Simulation summary

At the r2SCAN level, rutile-type RuO2 shows a ρ(300 K) of 32.0 μΩ·cm. Experimentally, it has a resistivity of 35 μΩ cm (rutile, 300 K).

According to r2SCAN, trigonal AlWCN in #156 has a near-Fermi-level density of states (DOS, window half-width ≈ 0.2 eV) of 0.233 states/eV per atom, a mean Fermi speed of 4.063 10⁵ m/s, a polarization-averaged intraband plasma energy of 3.008 eV, an intraband plasma frequency ω_p (E ∥ ab) of 3.039 eV, a bare c-axis plasma frequency ω_p,c of 2.946 eV and a (ρλ)_avg over directions of 24.30 10⁻¹⁶ Ω m².